{"compound": "InGaZnO₄ with an amorphous structure", "system": "Zn atom (bonded to 3 O; to 4 O without the defect; 2.57 Å from the defect) at interstitial H (charge -1; as a hydroxyl; nearest metals Zn at 2.1 Å, Ga at 2.4 Å, In at 2.5 Å, Zn at 2.6 Å and Zn at 2.7 Å)", "method": "DFT-r2SCAN", "remark": "such values missed their lab check; a learned potential made the glass; metals trap two of the electrons, and in HSE06 such forms are almost never as stable as charge +1; includes a lasting rearrangement of the glass; the sign means little, as η is near 1", "QCC C_Q for Zn-67 [MHz]": -14.3, "quadrupole asymmetry parameter η": 0.98}